BN (F-43m), interstitial Cu, in the growth that favours it most, with chemical potentials relative to the elements of 0 eV for Cu by r²SCAN with HSE06 band edges (remark: a lower state may be missing; not converged with the cell's size; not checked against measurements) -> formation energy at the VBM for charge state -1 18.83 eV
α-quartz SiO2, N_{i} center, charge 0, spin 1/2, about C1 symmetry, nucleus: Si with 4 O at 1.61 Å, 4.23 Å from the atom with the most spin by DD-PBE0 on HSE06 geometries (remark: the isotropic part lacks core polarization) -> isotropic hyperfine interaction with the ²⁹Si nucleus -0.46 MHz, anisotropic ²⁹Si hyperfine constant b (A∥ = a + 2b) -0.19 MHz
reduced-density amorphous InGaZnO4 (ρ = 5.53 g cm⁻³), O atom (bonded to 1 Ga and 3 Zn; 3.28 Å from the defect) at an O vacancy (charge +2; the missing O was bonded to 2 In and 1 Ga; nearest metals In at 2.1 Å, In at 2.5 Å, Ga at 2.6 Å, Ga at 3.2 Å and Zn at 3.6 Å) by DFT (r2SCAN) (remark: such values missed their lab check; a learned potential made the glass; includes a lasting rearrangement of the glass) -> ¹⁷O quadrupolar coupling constant C_Q -2.58 MHz, η_Q 0.55
hydrogenated amorphous silicon carbonitride (SiCN:H) with 39% H (modelled as Si36N22C28H54), reaction Si-CH3 + HCl → Si-Cl + CH4 of one molecule with one Si-CH3 bond, at one 1.87 Å bond picked for a low transition state, with the attacked Si bonded to 1 N and 3 C, and the leaving C to 3 H and 1 Si at angles of 111°, 111° and 112° to the bond, at the transition state by r²SCAN+rVV10 (remark: the glass is a bond-switching model; the highest of 2 saddles; a higher saddle may lie on the way) -> attacked-Si Bader charge 2.84 e, Bader effective charge of the departing C atom -0.68 e, Bader effective charge of the Cl atom originating from the molecule -0.68 e, net Bader charge on the transferring H 0.34 e
AlN(10-10) with adsorbed NH2 (one per top Al) and H (one per top N), reaction N-H* + AlEt3 → N-AlEt2* + C2H6 (first ligand exchange), 0.93 nm² surface cell by r²SCAN+rVV10 (remark: not checked against measurements) -> precursor-state adsorption energy before reaction (negative = bound) -1.63 eV, net reaction energy including product desorption, from separated reactants to separated products -2.30 eV, energy of reaction from isolated reactants to isolated products, at the best site identified -2.70 eV, reaction energy from separated reactants to adsorbed products, before desorption -2.63 eV, ΔE_des of the gaseous product 0.33 eV
amorphous HfO2 surface with an OH density of 6.7 nm⁻², reaction OH* + imidazole → N2C3H3* + H2O, 1.19 nm² supercell by rev-vdW-DF2//r²SCAN+rVV10 (remark: not checked against measurements; one patch of a glass that a learned potential made; other bonds change too) -> net reaction energy with reactants and products at infinite separation 1.11 eV, gaseous product desorption energy 1.79 eV
c-Si, Nb_{i} center, charge +1, spin 1, about C3v symmetry, nucleus: Si with 4 Si at 2.35 to 2.44 Å and 1 Nb at 2.75 Å, 2.75 Å from the atom with the most spin, mean of 3 alike by hybrid DFT (HSE06) (remark: sensitive to the k-mesh) -> N↑ − N↓ in the atom's Voronoi cell 0.119 electrons, integrated s spin density inside the atomic PAW sphere 0.002 electrons, l = 1 component of the spin population in the atom's PAW sphere 0.042 electrons
gaseous InH(NH2)2⁺, doublet, cation of: diamidohydridoindium by ωB97X-D3(BJ) -> q_Hirshfeld(In) 0.82 e, Hirshfeld net atomic charge of the lone H substituent at the central In -0.04 e, least positive Hirshfeld partial charge on an amido (NH2) ligand -0.09 e, most positive Hirshfeld partial charge on a single amido (NH₂) ligand 0.32 e, Hirshfeld spin density on In 0.02, unpaired spin population on the terminal H of the central In from Hirshfeld analysis 0.00
beta-Si3N4, Pt_{Si} center, M_tot = 0 μ_B at q = -2, M_tot = 1 μ_B at q = -3 by HISS (remark: the spin is unsure; such values missed their lab check) -> ΔE_rel at q = -2, initial geometry q = -3 1.32 eV, S (q = -2, from the q = -3 geometry) 40, effective vibrational energy ħΩ of the charge -2 state along the -2/-3 configuration coordinate 29 meV, ΔE_rel at q = -3, initial geometry q = -2 1.12 eV, S (q = -3, from the q = -2 geometry) 26, effective vibrational energy ħΩ of the charge -3 state along the -2/-3 configuration coordinate 38 meV
gaseous Rh(N2)⁺, triplet, cation of: (dinitrogen)rhodium by ωB97M-V//ωB97X-D3(BJ) (remark: the singlet is spin-contaminated, so the true gap is probably about twice this) -> singlet–triplet electronic energy gap (E_S − E_T) 0.36 eV
beta-SiC, F_{i} center, charge state +1, free-carrier scattering neglected, defect concentration 1 × 10²⁰ cm⁻³ by r²SCAN + T-matrix and Boltzmann transport (remark: this method missed its lab check on dopants that give free carriers; the defect's scattering is probably a little low; may not be converged in the phonon mesh; rough, as an atom is too loosely held to be harmonic) -> κ_ph at T = 200 K 466 W/m·K, κ_ph at T = 400 K 232 W/m·K, κ_ph at T = 600 K 157 W/m·K
clean Ru(0001), C atom (bonded to 2 O and C) of intact adsorbed EtCOOH, at a coverage of 0.99/nm² by r²SCAN ΔSCF on r²SCAN+rVV10 geometries (remark: its lab check passed, but had no case like this) -> C 1s binding energy (referenced to the Fermi level, calibrated to one measured line) 287.54 eV
Ir(111) slab with a p(2×2) array of O adatoms in threefold fcc positions (¼ monolayer), surface Ir atom (bonded to 9 Ir, and to C of the adsorbate; 1.0 Å below the adsorbate-free surface's top heavy atom) beside intact adsorbed Mo(CO)6, at a coverage of 0.98/nm² by r²SCAN ΔSCF on r²SCAN+rVV10 geometries (remark: its lab check passed, but had no case like this; partly dissociated, with a bond stretched by over 18%; at best metastable, as a reacted form is lower; a bond of the surface opens) -> Ir 4f7/2 binding energy (referenced to the Fermi level, calibrated to one measured line) 61.20 eV, E_B(Ir 4f7/2) − E_B(substrate Ir 4f7/2) 0.39 eV, initial-state Ir 4f7/2 chemical shift referenced to the substrate signal 0.02 eV, final-state (screening) contribution to the Ir 4f7/2 binding energy shift from the substrate line 0.37 eV
gas-phase reaction Ta(NEt)(OMe)3 → Ta(NEt)(OMe)2 + OMe by a collision-limit estimate on PBE0-D3(BJ) (remark: not checked against measurements) -> common logarithm of an upper bound on the high-pressure-limit rate constant in s⁻¹ at 200 °C -30.2, common logarithm of an upper bound on the high-pressure-limit rate constant in s⁻¹ at 300 °C -21.5, common logarithm of an upper bound on the high-pressure-limit rate constant in s⁻¹ at 400 °C -15.4
gas-phase dissociative ionization e⁻ + NiPr2 → NiPr + iPr⁺ + 2 e⁻, parent molecule: diisopropylaminyl radical by ωB97M-V//ωB97X-D3(BJ) (remark: not checked against measurements) -> 0 K thermochemical limit for the reaction 10.31 eV
the asymmetric 56° grain boundary (1 0 2)/(-4 3 -2) in MnP-type NiSi by DFT (r2SCAN) (remark: a lower structure may exist) -> distance from the center of the largest interstitial hole to the nearest nucleus 2.10 Å
rock-salt MgO, P_{O} center, charge -1, atom: Mg with 5 O at 1.98 to 2.19 Å and 1 P at 2.27 Å, 2.3 Å from the defect by HSE06 ΔSCF on r²SCAN geometries (remark: such values missed their lab check, which had only other elements; the frozen core may make Mg's shifts 10 to 20% too large) -> ΔBE(Mg 2p) vs. defect-free bulk -1.04 eV
NH2N adsorbed on Mo(111) by r²SCAN+rVV10//rev-vdW-DF2 (remark: the same calculation in rev-vdW-DF2 missed its lab check) -> formation energy relative to NH3(g) and H2(g) 0.19 eV
gaseous bis(cyclopentadienyl)dihydridotungsten (WCp2H2), C atom (bonded to H, 2 C and W; one of 10 alike), molecule in vacuo by r²SCAN+rVV10 -> r(C-H) 1.08 Å, carbon–carbon bond length 1.44 Å, r(C-W) 2.22 Å
(100)-oriented Si0.5Ge0.5 with every surface dimer passivated as Si–OH and Ge–H, on alternate sides of the dimer row, etch step (*Ge)(*GeH)(*Si)Si(OH) + HCl(g) → (*Ge)(*GeH)(*Si)SiCl + H2O(g) (HCl replacing OH), reacting Si initially bonded to O (1.66 Å), Si (2.36 Å), Ge (2.40 Å) and Ge (2.47 Å), breaking the 1.66 Å bond, cell area 1.22 nm² by transition-state theory on HSE06-D3(BJ)//r²SCAN+rVV10 with a ωB97M-V cluster correction (remark: r2SCAN+rVV10 missed its lab check on barriers; one random arrangement of the alloy) -> common logarithm of the rate in s⁻¹ per empty site for crossing the barrier from the gas at 1 Torr and 25 °C -6.7, common logarithm of the rate in s⁻¹ per empty site for crossing the barrier from the gas at 1 Torr and 250 °C -2.9, common logarithm of the rate in s⁻¹ per empty site for crossing the barrier from the gas at 1 Torr and 600 °C -0.9, log base 10 of the per-second reaction rate constant of the adsorbed species at 25 °C -3.1, log base 10 of the per-second reaction rate constant of the adsorbed species at 250 °C 3.4, log base 10 of the per-second reaction rate constant of the adsorbed species at 600 °C 6.9
amorphous InGaZnO_x (In/Ga/Zn molar ratio 3/1/1), O atom (bonded to 3 In and 1 Zn; to 4 In and 1 Zn without the defect; 2.92 Å from the defect) at an O vacancy (charge +2; the missing O was bonded to 2 In and 2 Zn; nearest metals Zn at 2.2 Å, Zn at 2.7 Å, In at 2.9 Å, Ga at 3.1 Å and Ga at 3.1 Å) by DFT (r2SCAN) (remark: not checked against measurements; a learned potential made the glass; without the cell's charged background, about 0.2 eV higher per unit of positive charge; with the core hole its sign may differ) -> initial-state chemical shift of the O 1s binding energy from its mean in the defect-free film -0.12 eV, initial-state O 1s core-level binding energy shift relative to the same atom in the defect-free structure 0.42 eV
amorphous InGaZnO_x (In/Ga/Zn molar ratio 10/1/1), In atom (with a share of the trapped electrons; neighbours O at 2.10, 2.19, 2.29 and 2.38 Å; nearest metal Ga at 3.05 Å; 4.1 Å from the defect) at interstitial H (charge -1; as a hydroxyl; nearest metals Zn at 2.3 Å, Ga at 2.4 Å, In at 2.6 Å, In at 2.6 Å and In at 2.9 Å) by r²SCAN ΔSCF (remark: not checked against measurements; a learned potential made the glass; it may ionize in a larger cell; metals trap two of the electrons, and in HSE06 such forms are almost never as stable as charge +1; includes a lasting rearrangement of the glass; without the cell's charged background, about 0.2 eV higher per unit of positive charge) -> In 3d core-level binding energy shift relative to the In average in the defect-free film -0.38 eV
interstitial H in amorphous In-Ga-Zn-O with an In:Ga:Zn atomic ratio of 5:1:3 by HSE06 (relaxed in HSE06) (remark: a learned potential made the glass; not checked against measurements; some of its traps are shallow in r2SCAN, and may ionise in a larger cell) -> standard deviation across sites of the energy of a hydroxyl next to two trapped electrons relative to the hydride in charge state -1 0.32 eV
LiIrGa2 (Fm-3m, cubic), (110) surface orientation, in-plane transport direction orthogonal to [1-10], no grain boundaries, purely diffuse surface scattering by r²SCAN + a Boltzmann size-effect model (remark: not checked against measurements; its bulk resistivity comes from a calculation that missed its lab check) -> 295 K resistivity of a square nanowire, 5 nm × 5 nm cross-section 35.9 micro-ohm cm, 295 K resistivity of a square nanowire, 10 nm × 10 nm cross-section 26.5 micro-ohm cm, 295 K resistivity of a square nanowire, 20 nm × 20 nm cross-section 21.8 micro-ohm cm
F on O's site in amorphous In-Ga-Zn oxide (In:Ga:Zn = 1:1:2), at an O site originally bonded to Ga at 1.90 Å, Zn at 2.08 Å, In at 2.09 Å, Zn at 2.25 Å, Fermi level at the conduction band minimum, against ½F2 and ½O2 by HSE06 (relaxed in HSE06) (remark: a learned potential made the glass; not checked against measurements; one site in one model; the ion has left its site, so it's more like an interstitial near a neutral vacancy; includes a lasting rearrangement of the glass) -> formation energy of the defect in the -1 charge state -0.07 eV
beta-Ga2O3, gallium vacancies, Ga_tet site, -3 charge state, n_def = 1×10²⁰ cm⁻³, scattering by free carriers not included, isotropic average by PBEsol (partly with r²SCAN force constants) + T-matrix and Boltzmann transport (remark: the same calculation in r2SCAN missed its lab check on dopants that give free carriers; the defect's scattering is probably a little low; the change in the bonds probably reaches beyond the atoms calculated; probably a little high, from the phonon mesh; a lower structure may have been missed; this charge state may not be the stable one) -> κ_L reduction at room temperature 27 %, increase in thermal resistivity at room temperature 22 m K/kW
substitutional N on the O site in amorphous Ga-Zn-O (Ga:Zn = 2:1), at an O site originally bonded to Ga at 1.94 Å, Zn at 1.97 Å, Zn at 1.98 Å, Ga at 2.13 Å, Fermi level at the conduction band minimum, against ½N2 and ½O2 by HISS (remark: a learned potential made the glass; not checked against measurements, and a related check on crystals missed; a single hole may be bound too weakly; one site in one model) -> formation energy of the defect in the 0 charge state 5.00 eV
hydrogenated silicon nitride glass (SiN:H, H atomic fraction 20%) represented by Si44N62H26, reaction Si-H + HF → Si-F + H2 of one molecule with one Si-H bond, at one 1.47 Å bond picked as typical, with the attacked Si bonded to H at 1.47, N at 1.74, N at 1.75 and N at 1.77 Å, and the leaving H to 1 Si, with the molecule beside it, before it reacts by r²SCAN+rVV10 (remark: the glass is a bond-switching model) -> attacked-Si Bader charge 2.98 e, Bader effective charge of the departing H atom -0.65 e, Bader effective charge of the F atom originating from the molecule -0.81 e, net Bader charge on the transferring H 0.72 e
single In interstitial in low-density amorphous SiO2, ensemble mean over amorphous models, lowest-energy site in each by DFT (r2SCAN) (remark: not checked against measurements; the glass is a bond-switching model; inside a band) -> (2+/+) CTL above the VBM -0.35 eV
amorphous In-Ga mixed oxide with a molar In-to-Ga ratio of 1:5, O atom (bonded to 1 In and 2 Ga; 3.43 Å from the defect) at an O vacancy (charge +2; the missing O was bonded to 1 In and 2 Ga; nearest metals Ga at 2.0 Å, In at 2.4 Å, Ga at 2.5 Å, Ga at 3.4 Å and Ga at 3.7 Å) by LAK on r²SCAN geometries (remark: such values missed their lab check; a learned potential made the glass; the structure isn't a minimum in HSE06; includes a lasting rearrangement of the glass) -> ¹⁷O quadrupolar coupling constant C_Q 4.02 MHz
C-type Sc2O3, As_{i} center by r²SCAN with HSE06 band edges (remark: a lower state may be missing; an unsure finite-size correction; such peaks were too low in GaN) -> emission maximum assuming radiative hole capture by a center of charge +2 0.90 eV
*Ti(NH3)F → *Ti(NH2)F + *H on the N/Ti-terminated TiN(100) facet by harmonic transition-state theory on optB88-vdW//rev-vdW-DF2 (remark: the same calculation in rev-vdW-DF2 missed its lab check on barriers) -> 200 °C forward rate constant, log10(k/s⁻¹) 8.5, 300 °C forward rate constant, log10(k/s⁻¹) 9.1, 400 °C forward rate constant, log10(k/s⁻¹) 9.6, log₁₀(k_−1/s⁻¹), reverse step, per site with θ = 1 for each reacting adsorbate, T = 300 °C 0.6